Crystal & Space group & Case & observed & Method & Remark & Result \\
\hline
Cu3Au-type Mg3In & - & (110) face & - & r²SCAN & - & surface energy σ 0.71 J/m2 \\
cubic perovskite KPaO3 & - & - & - & HSE06 & - & theoretical electronic band gap 5.02 eV \\
lead manganese oxide PbMn2O6 & P-31m & temperature: 300 & - & Boltzmann equation in r2SCAN+U & without scattering by spins & mean phonon thermal conductivity κ_ph at 300 K calculated using r2SCAN with a Hubbard U correction 18.4 W/(m K); smallest principal value of the lattice thermal conductivity tensor at 300 K from the Boltzmann transport equation with r²SCAN+U 17.02 W/(m K); κ_lat anisotropy ratio (max/min) at 300 K from BTE calculations using r2SCAN with a Hubbard U correction 1.12 \\
silver magnesium gallium sulfide AgMg2GaS4 & I-42m & - & - & Boltzmann equation in r2SCAN & - & κ_L anisotropy (max/min) at 300 K from the r²SCAN phonon BTE 1.20; r2SCAN BTE phonon thermal conductivity κ_ph in the direction of poorest heat conduction at 300 K 2.99 W/(m K); mode-averaged phonon linewidth normalized by frequency at 300 K with the r2SCAN meta-GGA 2.0 %; r2SCAN BTE lattice thermal conductivity at 300 K, averaged over x, y and z 3.38 W/(m K) \\
CdSe2O5 & C2/c & - & CdSe2O5 (phase not stated): formation enthalpy = -827.7 kJ/mol (298 K, approximate, derived from dissolution enthalpy, acid solution calorimetry) & HSE06 & - & ΔH_f -0.88 eV/atom \\
NbSeS & P-3m1 & - & - & r2SCAN+rVV10 & the magnetic order is undecided & maximum on-site magnetic moment 0.45 Bohr magnetons; spontaneous magnetization 0.15 T; magnitude of the spin polarization at the Fermi level 65 %; lowest energy among non-FM spin configurations, referenced to FM 1 meV per magnetic atom \\
bismuth copper sulfide Bi5Cu4S10 & C2/m & - & - & r²SCAN & - & principal plasma energy ratio ħω_p,mid/ħω_p,max 0.81; flat-surface solar absorptance 64 %; visible light transmittance of a film 200 nm thick 0.00 %; −ε′/ε″ (555 nm) 0.00; reflectance R at λ = 555 nm 40 %; 555 nm reflectivity contrast between light polarizations 4 points \\
RhPt3 & I4/mmm & - & - & r²SCAN & - & theoretical electronic band gap 0.00 eV \\